First-principles data

* Ba$_3$In$_2$Sn$_7$ (R$\bar{3}$m, No. 166): r²SCAN field gradient Vzz (In) -3.85 ×10²¹ V/m², field gradient's asymmetry (In) 0.00, quadrupole coupling size (In) 71.9 MHz, highest NQR line (In) 12.0 MHz
* C13H17N3O (P21): r²SCAN+rVV10 field gradient Vzz (O) -18.9 ×10²¹ V/m², field gradient's asymmetry (O) 0.83, quadrupole coupling size (O) 11.7 MHz, highest NQR line (O) 3.19 MHz
* ordered HgTe$_{0.8}$S$_{0.2}$ (R3m, No. 160): r²SCAN+rVV10 field gradient Vzz (S) -3.47 ×10²¹ V/m², field gradient's asymmetry (S) 0.00, quadrupole coupling size (S) 5.83 MHz, highest NQR line (S) 2.91 MHz
* LaScW$_2$C$_3$ (Cm, No. 8): r²SCAN field gradient Vzz (La) -14.1 ×10²¹ V/m², field gradient's asymmetry (La) 0.70, quadrupole coupling size (La) 70.2 MHz, highest NQR line (La) 14.2 MHz, field gradient Vzz (Sc) 1.63 ×10²¹ V/m², field gradient's asymmetry (Sc) 0.17
* TiW$_3$N$_4$ (Pm$\bar{3}$m, No. 221): r²SCAN field gradient Vzz (Ti) 0.00 ×10²¹ V/m², field gradient Vzz (W) 7.33 ×10²¹ V/m², field gradient's asymmetry (W) 0.00
* magnesium metavanadate (C2/c, No. 15): r²SCAN field gradient Vzz (Mg) -0.51 ×10²¹ V/m², field gradient's asymmetry (Mg) 0.91, quadrupole coupling size (Mg) 2.45 MHz, highest NQR line (Mg) 0.657 MHz, field gradient Vzz (V) -3.87 ×10²¹ V/m², field gradient's asymmetry (V) 0.28
* stillwellite-type lead borophosphate: r²SCAN field gradient Vzz (Pb) -15.1 ×10²¹ V/m², field gradient's asymmetry (Pb) 0.20, field gradient Vzz (B) -0.80 ×10²¹ V/m², field gradient's asymmetry (B) 0.88, quadrupole coupling size (B) 0.783 MHz, highest NQR line (B) 0.440 MHz
* EuZn2 (Imma): r²SCAN field gradient Vzz (Eu) 5.80 ×10²¹ V/m², field gradient's asymmetry (Eu) 0.21, quadrupole coupling size (Eu) 127 MHz, highest NQR line (Eu) 37.6 MHz, field gradient Vzz (Zn) 2.32 ×10²¹ V/m², field gradient's asymmetry (Zn) 0.47
* Y$_5$Ni$_2$Cu (I4/mcm, No. 140): r²SCAN field gradient Vzz (Ni) -4.49 ×10²¹ V/m², field gradient's asymmetry (Ni) 0.19, quadrupole coupling size (Ni) 17.6 MHz, highest NQR line (Ni) 8.85 MHz, field gradient Vzz (Cu) 0.21 ×10²¹ V/m², field gradient's asymmetry (Cu) 0.00
* C$_{10}$H$_8$AgCuN$_5$O$_8$ (P$\bar{1}$, No. 2): r²SCAN+rVV10 field gradient Vzz (Ag) -13.7 ×10²¹ V/m², field gradient's asymmetry (Ag) 0.56
* Mg2In5Ga2 (P-1): r²SCAN field gradient Vzz (Mg) -0.85 ×10²¹ V/m², field gradient's asymmetry (Mg) 0.90, quadrupole coupling size (Mg) 4.09 MHz, highest NQR line (Mg) 1.10 MHz, field gradient Vzz (Ga) -3.14 ×10²¹ V/m², field gradient's asymmetry (Ga) 0.59
* Mg$_4$GaSi$_3$ (Pmm2, No. 25): r²SCAN field gradient Vzz (Ga) 3.45 ×10²¹ V/m², field gradient's asymmetry (Ga) 0.55, quadrupole coupling size (Ga) 14.3 MHz, highest NQR line (Ga) 7.47 MHz